- cubic TaC [Fm-3m], substitutional Y on the Ta site (Y_Ta), chemical-potential range limited by precipitation of the pure elements or by vacancies forming spontaneously, without other compounds as competing phases: optB86b-vdW on r2SCAN geometries (remark: not checked against measurements) dissolution energy of Y from bulk Y (Ta-rich) -0.30 eV, dissolution energy of Y from bulk Y (C-rich) -0.90 eV